orthorhombic Ni8Cu intermetallic [No. 71] (elements: metals) was studied in DFT (r2SCAN), where its formation energy E_f of the most favorable swap defect between two different elements equals -0.03 eV.
Within DFT (r2SCAN), a (001)-oriented surface of tetragonal AsEuFRh [No. 129] is found to have a surface energy per unit area of 1.01 J/m2.
Within DFT (r2SCAN), hexagonal W5Re2C7 (tungsten rhenium carbide) [No. 187] is found to have a modulus of rigidity of 315 GPa and an E-modulus of 753 GPa.
Within HSE06, as a correction to r²SCAN+rVV10, a (001)-oriented surface of tetragonal AsFMo2O8 [No. 113] is found to have a HSE06-calculated ionization energy (IE) of 10.21 eV and a depth of the HSE06 conduction band edge below the vacuum level at the most stable surface of 6.08 eV.
Within DFT (r2SCAN), cubic Ti3Co2BeO (titanium cobalt beryllium oxide) [No. 227] (remark: the magnetic order is undecided) is found to have a net magnetization of 0.00 μB per atom.
Within HSE06 with spin-orbit coupling where it matters, at 300 K, monoclinic As2O6Pb [No. 15] is found to have a conduction-band DOS effective mass from HSE06 of 0.72 m_0.
Within DFT (r2SCAN), Sc2ZrO4 [Cmcm] is found to have a calculated Eg of 0.00 eV.
Within DFT (r2SCAN), cubic strontium aluminum niobate [No. 225] is found to have a ρ of 5.50 g/cm3, a signed distance to the hull of all other phases (positive above) of -48 meV per atom and an E_coh per atom of 6.36 eV per atom.
tetragonal W3B4 (tungsten boride) [No. 115] was studied in DFT (r2SCAN), where its bulk modulus equals 347 GPa.
tetragonal CuLi2PSe4 [No. 82] was studied in DFT (r2SCAN), where its E_form equals -0.67 eV per atom.
Within hybrid DFT (HSE06), trigonal Cu2ScGaO4 (copper scandium gallium oxide) [No. 164] is found to have a calculated Eg of 2.49 eV.
cubic S6Se2Ti3Zn2 [No. 212] was studied in r²SCAN+rVV10, where its bulk modulus equals 64 GPa.
Within r²SCANh, rhombohedral zinc orthosilicate [No. 148] is found to have a calculated direct band gap of 4.48 eV, a ρ of 4.28 g/cm3 and a signed distance to the hull of all other phases (positive above) of -39 meV per atom. Experimentally, it has a band gap of 5.4 eV (willemite) and a density of 4 g/cm³ (willemite, specific gravity).
Within DFT (r2SCAN), Zr3MoN4 [Pm-3m] is found to have an E_form of -1.50 eV per atom.
triclinic SrSn3O7 (strontium tin oxide) [No. 2] was studied in DFT (r2SCAN), where its volume equals 13.2 Å^3/atom.
rhombohedral trisilicon tetranitride [No. 148] was studied in hybrid DFT (HSE06), where its calculated direct band gap equals 5.38 eV. In the lab, Si3N4 (c (cubic), Fd-3m) shows a band gap of 4.8 eV.
tetragonal LaAc2V2N6 (lanthanum actinium vanadium nitride) [No. 139] was studied in DFT (r2SCAN), where its bulk modulus equals 150 GPa.
A (111)-oriented surface of L12 GeNi3 was studied in DFT (r2SCAN), where its r2SCAN-calculated energy of nondissociative adsorption of H2O equals -0.35 eV.
Within hybrid DFT (HSE06), monoclinic Cd2InLiMgS5 [No. 6] is found to have a calculated Eg of 2.39 eV.
monoclinic ordered K0.5Na0.5NbTe2 [No. 11] was studied in hybrid DFT (HSE06), where its calculated Eg equals 0.00 eV.
Within DFT (r2SCAN), orthorhombic Bi2TiO5 (bismuth titanium oxide) [No. 36] is found to have a ρ of 7.30 g/cm3, a signed distance to the hull of all other phases (positive above) of 13 meV per atom and an E_coh per atom of 4.98 eV per atom.
Within DFT (r2SCAN), hexagonal BiC6InNb12Si4 [No. 174] is found to have a net magnetization of 0.00 μB per atom.
rhombohedral NaLa6O9 (sodium lanthanum oxide) [No. 166] was studied in DFT (r2SCAN), where its ρ equals 5.81 g/cm3, its signed distance to the hull of all other phases (positive above) equals 68 meV per atom, its E_coh per atom equals 6.52 eV per atom and its electronic DOS g(EF) equals 0.07 per eV per atom.
Within DFT (r2SCAN), orthorhombic Ba3ZnO4 (barium zinc oxide) [No. 26] is found to have an E_form of -2.48 eV per atom.